DFT results

At the HSE06 ΔSCF on r2SCAN+rVV10 geometries level, a surface O atom (bonded to 2 Al, and to Hf of the adsorbate; accepting an H bond from O; 0.1 Å above the adsorbate-free surface's top heavy atom; one of 2 alike) beside the adsorbed product of the step O-H* + O-Hf(OH)3* → (O)2Hf(OH)2* + H2O (earlier: HfCl4 binds at O-H and loses Cl as HCl, then H2O replaces the grafted group's Cl with OH, releasing HCl (three times)) on hydroxylated α-Al2O3(0001), with 15.3 bridging OH per nm² (coverage 0.73 per nm²) (remark: its lab check passed, but had no case like this; the product may have lower forms) shows an O 1s core-level binding energy (CLBE, from the surface's pre-adsorption vacuum level, aligned to one measured peak) of 533.98 eV and an O 1s relative binding energy (substrate line set to zero) of -0.17 eV. According to PBEsol ΔSCF on r2SCAN+rVV10 geometries, a surface O atom (bonded to Si, and to Al of the adsorbate; level with the adsorbate-free surface's top heavy atom) beside reacted Al(NMe2)3 (turned into C6H19AlN3 (with H from the slab, on O)) on (101) face of alpha-cristobalite SiO2 carrying 4.9 hydroxyls per square nanometre as single silanols (coverage 0.61 per nm²) (remark: its lab check passed, but had no case like this; other products may be lower) has an O 1s core-level binding energy (CLBE, from the surface's pre-adsorption vacuum level, aligned to one measured peak) of 536.77 eV and an O 1s relative binding energy (substrate line set to zero) of -1.17 eV. According to r2SCAN ΔSCF on r2SCAN+rVV10 geometries, a surface O atom (bonded to 3 Hf, and to Zr of the adsorbate; 1.2 Å below the adsorbate-free surface's top heavy atom) beside reacted ZrCl4 (split into Cl3Zr (on Hf and O) and Cl (on Hf)) on hydroxylated monoclinic HfO2(-111) surface (2.3 terminal OH/nm², 2.3 bridging OH/nm²) (coverage 0.76 per nm²) (remark: its lab check passed, but had no case like this; other products may be lower) has an O 1s core-level binding energy (CLBE, from the surface's pre-adsorption vacuum level, aligned to one measured peak) of 534.97 eV, an O 1s relative binding energy (substrate line set to zero) of -0.23 eV, an initial-state component of the O 1s binding energy shift with respect to the substrate line of -0.12 eV and a final-state contribution to the O 1s core-level shift relative to the substrate peak of -0.11 eV.